DFT results

perovskite-phase CaHfO$_3$, (110) film at -2% biaxial strain, space group Pnma, pseudocubic axes a ≤ b
functional: DFT-LDA
remark: the same calculation in PBEsol on the r2SCAN+rVV10 structure missed its lab check
electronic dielectric constant along a: 4.52
electronic dielectric constant ε$_∞$ along b: 4.52
optical dielectric constant along the c axis: 4.40

perovskite-phase SrTiO$_3$, (001) film clamped to the lattice of SrNbO3, space group Ima2, pseudocubic axes a ≤ b
functional: GGA-PBEsol
remark: the same calculation in PBEsol on the r2SCAN+rVV10 structure missed its lab check
electronic dielectric constant along a: 5.43
electronic dielectric constant ε$_∞$ along b: 5.43
optical dielectric constant along the c axis: 5.90

rutile TiO2 with 1 Er for Ti and 1 F for O in 8 formula units, lowest arrangement found, stress-free, space group Cm, the ideal rutile cell's axes a ≤ b
functional: PBEsol on r²SCAN+rVV10 geometries
remark: this method missed its lab check
electronic dielectric constant along a: 6.22
electronic dielectric constant ε$_∞$ along b: 6.22
optical dielectric constant along the c axis: 7.06

anatase TiO2 with 1 W for Ti and 2 N for O in 8 formula units, lowest arrangement found, stress-free, space group Cm, the ideal anatase cell's axes a ≤ b
functional: PBEsol on r²SCAN+rVV10 geometries
remark: this method missed its lab check
electronic dielectric constant along a: 7.04
electronic dielectric constant ε$_∞$ along b: 7.57
optical dielectric constant along the c axis: 6.64

anatase polymorph of TiO$_2$, (112) film at 0% biaxial strain, space group I41/amd, the ideal anatase cell's axes a ≤ b
functional: DFT-LDA
remark: the same calculation in PBEsol on the r2SCAN+rVV10 structure missed its lab check
electronic dielectric constant along a: 6.90
electronic dielectric constant ε$_∞$ along b: 6.90
optical dielectric constant along the c axis: 6.29

perovskite-phase SrTiO$_3$, (110) film at +3% biaxial strain, space group Cc, pseudocubic axes a ≤ b
functional: PBEsol on r²SCAN+rVV10 geometries
remark: this method missed its lab check
electronic dielectric constant along a: 5.88
electronic dielectric constant ε$_∞$ along b: 5.88
optical dielectric constant along the c axis: 5.54

Ge-doped rutile TiO$_2$ (1 Ge replacing Ti in 8 formula units), (110) film at +2% biaxial strain, space group Cm, the ideal rutile cell's axes a ≤ b
functional: DFT-LDA
remark: the same calculation in PBEsol on the r2SCAN+rVV10 structure missed its lab check; for one orientation of the dopants
electronic dielectric constant along a: 6.79
electronic dielectric constant ε$_∞$ along b: 6.79
optical dielectric constant along the c axis: 8.10

Zr-substituted perovskite CaTiO$_3$ (4 Zr on Ti sites per 8 formula units), one quasi-random cell, stress-free, space group P1, pseudocubic axes a ≤ b ≤ c
functional: GGA-PBEsol
remark: the same calculation in PBEsol on the r2SCAN+rVV10 structure missed its lab check
electronic dielectric constant along a: 5.13
electronic dielectric constant ε$_∞$ along b: 5.20
optical dielectric constant along the c axis: 5.19

rutile TiO$_2$ with 2 Y_Ti and 1 V_O per 16-f.u. cell, lowest arrangement found, stress-free, space group P1, the ideal rutile cell's axes a ≤ b
functional: PBEsol on r²SCAN+rVV10 geometries
remark: this method missed its lab check; the rutile cell is partly reconstructed; the rutile cell can't hold a distortion that may lower it
electronic dielectric constant along a: 6.24
electronic dielectric constant ε$_∞$ along b: 6.18
optical dielectric constant along the c axis: 7.10

SrTiO$_3$ in the perovskite structure with 1 vacant Sr site and 1 vacant O site for every 4 formula units, lowest arrangement found, stress-free, space group Cm, pseudocubic axes a ≤ b ≤ c
functional: DFT-LDA
remark: the same calculation in PBEsol on the r2SCAN+rVV10 structure missed its lab check
electronic dielectric constant along a: 5.62
electronic dielectric constant ε$_∞$ along b: 5.44
optical dielectric constant along the c axis: 5.22

anatase TiO$_2$:Ga,W (2 Ga and 1 W at Ti sites, 16-formula-unit cell), lowest arrangement found, stress-free, space group P-4m2, the ideal anatase cell's axes a ≤ b
functional: DFT-LDA
remark: the same calculation in PBEsol on the r2SCAN+rVV10 structure missed its lab check
electronic dielectric constant along a: 6.43
electronic dielectric constant ε$_∞$ along b: 6.43
optical dielectric constant along the c axis: 5.93

rutile TiO$_2$ with 1 Ti replaced by Ca and 2 O by F in a supercell of 8 formula units, lowest arrangement found, stress-free, space group P1, the ideal rutile cell's axes a ≤ b
functional: GGA-PBEsol
remark: the same calculation in PBEsol on the r2SCAN+rVV10 structure missed its lab check
electronic dielectric constant along a: 5.92
electronic dielectric constant ε$_∞$ along b: 5.79
optical dielectric constant along the c axis: 6.72

perovskite SrTiO3 with 4 Sn for Ti in 8 formula units, one quasi-random cell, stress-free, space group P1, pseudocubic axes a ≤ b ≤ c
functional: DFT-LDA
remark: the same calculation in PBEsol on the r2SCAN+rVV10 structure missed its lab check
electronic dielectric constant along a: 5.02
electronic dielectric constant ε$_∞$ along b: 5.00
optical dielectric constant along the c axis: 5.01

rutile TiO$_2$ with 2 Al_Ti and 1 V_O per 16-f.u. cell, lowest arrangement found, (101) film at +1% biaxial strain, space group P1, the ideal rutile cell's axes
functional: PBEsol on r²SCAN+rVV10 geometries
remark: this method missed its lab check; the rutile cell can't hold a distortion that may lower it; for one orientation of the dopants
electronic dielectric constant along a: 6.13
electronic dielectric constant ε$_∞$ along b: 6.16
optical dielectric constant along the c axis: 7.63

perovskite-phase KTaO$_3$, (001) film at +1% biaxial strain, space group Amm2, pseudocubic axes a ≤ b
functional: DFT-LDA
remark: the same calculation in PBEsol on the r2SCAN+rVV10 structure missed its lab check
electronic dielectric constant along a: 5.44
electronic dielectric constant ε$_∞$ along b: 5.45
optical dielectric constant along the c axis: 5.47

rutile TiO2, (001) film clamped to the lattice of RhO2, space group P42/mnm, the ideal rutile cell's axes a ≤ b
functional: DFT-LDA
remark: the same calculation in PBEsol on the r2SCAN+rVV10 structure missed its lab check
electronic dielectric constant along a: 7.70
electronic dielectric constant ε$_∞$ along b: 7.70
optical dielectric constant along the c axis: 8.69

rutile TiO2, (101) film strained 25% of the way to the lattice of IrO2, space group P21/c, the ideal rutile cell's axes
functional: PBEsol on r²SCAN+rVV10 geometries
remark: this method missed its lab check
electronic dielectric constant along a: 7.45
electronic dielectric constant ε$_∞$ along b: 7.39
optical dielectric constant along the c axis: 8.84

anatase TiO2 with 3 Hf for Ti in 8 formula units, one quasi-random cell, stress-free, space group P2, the ideal anatase cell's axes a ≤ b
functional: DFT-LDA
remark: the same calculation in PBEsol on the r2SCAN+rVV10 structure missed its lab check
electronic dielectric constant along a: 5.77
electronic dielectric constant ε$_∞$ along b: 5.77
optical dielectric constant along the c axis: 5.30

rutile TiO$_2$ with 1 Ti replaced by Sc and 1 O by Cl in a supercell of 8 formula units, lowest arrangement found, stress-free, space group Cm, the ideal rutile cell's axes a ≤ b
functional: GGA-PBEsol
remark: the same calculation in PBEsol on the r2SCAN+rVV10 structure missed its lab check
electronic dielectric constant along a: 6.34
electronic dielectric constant ε$_∞$ along b: 6.24
optical dielectric constant along the c axis: 7.23

rutile TiO2 with 2 Al for Ti and 1 O vacancy in 8 formula units, lowest arrangement found, (100) film at +1% biaxial strain, space group P1, the ideal rutile cell's axes
functional: GGA-PBEsol
remark: the same calculation in PBEsol on the r2SCAN+rVV10 structure missed its lab check
electronic dielectric constant along a: 5.45
electronic dielectric constant ε$_∞$ along b: 5.56
optical dielectric constant along the c axis: 6.46

rutile TiO2 with 2 Al for Ti and 2 interstitial Li in 8 formula units, lowest arrangement found, stress-free, space group C2, the ideal rutile cell's axes a ≤ b
functional: DFT-LDA
remark: the same calculation in PBEsol on the r2SCAN+rVV10 structure missed its lab check
electronic dielectric constant along a: 5.51
electronic dielectric constant ε$_∞$ along b: 5.56
optical dielectric constant along the c axis: 6.57

Sr-alloyed rock-salt MgO containing 2 Sr in place of Mg per 16 formula units, one quasi-random cell, stress-free, space group Fmmm, pseudocubic axes a ≤ b ≤ c
functional: DFT-LDA
remark: the same calculation in PBEsol on the r2SCAN+rVV10 structure missed its lab check
electronic dielectric constant along a: 3.35
electronic dielectric constant ε$_∞$ along b: 3.35
optical dielectric constant along the c axis: 3.35

perovskite-phase GdScO$_3$, (001) film at -3% biaxial strain, space group P21/m, pseudocubic axes a ≤ b
functional: GGA-PBEsol
remark: the same calculation in PBEsol on the r2SCAN+rVV10 structure missed its lab check
electronic dielectric constant along a: 4.97
electronic dielectric constant ε$_∞$ along b: 4.68
optical dielectric constant along the c axis: 4.96

perovskite SrTiO$_3$:La,Na (1 La_Sr + 1 Na_Sr per 8 f.u.), lowest arrangement found, stress-free, space group P-4m2, pseudocubic axes a ≤ b ≤ c
functional: DFT-LDA
remark: the same calculation in PBEsol on the r2SCAN+rVV10 structure missed its lab check
electronic dielectric constant along a: 6.37
electronic dielectric constant ε$_∞$ along b: 6.37
optical dielectric constant along the c axis: 6.34

anatase TiO2 with 2 N for O and 1 O vacancy in 16 formula units, lowest arrangement found, stress-free, space group Pm, the ideal anatase cell's axes a ≤ b
functional: GGA-PBEsol
remark: the same calculation in PBEsol on the r2SCAN+rVV10 structure missed its lab check
electronic dielectric constant along a: 6.64
electronic dielectric constant ε$_∞$ along b: 6.64
optical dielectric constant along the c axis: 6.34

anatase TiO2 with 2 Ga for Ti and 2 interstitial H in 8 formula units, lowest arrangement found, stress-free, space group P21, the ideal anatase cell's axes a ≤ b
functional: DFT-LDA
remark: the same calculation in PBEsol on the r2SCAN+rVV10 structure missed its lab check
electronic dielectric constant along a: 6.23
electronic dielectric constant ε$_∞$ along b: 6.23
optical dielectric constant along the c axis: 5.26

RP Sr$_5$Ti$_4$O$_{13}$, (001) film at +1% biaxial strain, space group Cmc21, the ideal Ruddlesden-Popper cell's axes a ≤ b
functional: DFT-LDA
remark: the same calculation in PBEsol on the r2SCAN+rVV10 structure missed its lab check; its symmetry isn't settled
electronic dielectric constant along a: 5.83
electronic dielectric constant ε$_∞$ along b: 5.83
optical dielectric constant along the c axis: 5.69

SrTiO$_3$–BaZrO$_3$ perovskite superlattice with (111) orientation, 3 and 1 cation planes in turn, stress-free, space group P1, pseudocubic axes a ≤ b ≤ c
functional: GGA-PBEsol
remark: the same calculation in PBEsol on the r2SCAN+rVV10 structure missed its lab check; its symmetry isn't settled
electronic dielectric constant along a: 5.86
electronic dielectric constant ε$_∞$ along b: 5.85
optical dielectric constant along the c axis: 5.86

rock-salt MgO with 4 Be for Mg in 16 formula units, one quasi-random cell, stress-free, space group P1, pseudocubic axes a ≤ b ≤ c
functional: DFT-LDA
remark: the same calculation in PBEsol on the r2SCAN+rVV10 structure missed its lab check
electronic dielectric constant along a: 3.14
electronic dielectric constant ε$_∞$ along b: 3.15
optical dielectric constant along the c axis: 3.14

Ruddlesden-Popper Sr3Ti2O7 with 1 Hf for Ti in 2 formula units, stress-free, space group C2, the ideal Ruddlesden-Popper cell's axes a ≤ b
functional: PBEsol on r²SCAN+rVV10 geometries
remark: this method missed its lab check
electronic dielectric constant along a: 5.15
electronic dielectric constant ε$_∞$ along b: 5.15
optical dielectric constant along the c axis: 4.98

a (110) superlattice of rutile TiO2 and SiO2, 2 and 2 cation planes in turn, stress-free, space group Pma2, the ideal rutile cell's axes a ≤ b
functional: GGA-PBEsol
remark: the same calculation in PBEsol on the r2SCAN+rVV10 structure missed its lab check
electronic dielectric constant along a: 5.28
electronic dielectric constant ε$_∞$ along b: 5.28
optical dielectric constant along the c axis: 6.36

rutile TiO2 with 2 Y for Ti and 1 O vacancy in 8 formula units, lowest arrangement found, (101) film clamped to the lattice of RuO2, space group P1, the ideal rutile cell's axes
functional: PBEsol on r²SCAN+rVV10 geometries
remark: this method missed its lab check; the rutile cell is partly reconstructed
electronic dielectric constant along a: 5.72
electronic dielectric constant ε$_∞$ along b: 5.65
optical dielectric constant along the c axis: 6.06